Calculated properties

crystal; space group; method; result
tetragonal LiAgSc2Se4 (lithium silver scandium selenide); I-4, tetragonal; PBEsol; volume 26.1 A^3/atom
C2H18CdN2O12S2; P-1; LDA; electron effective mass 1.07 m0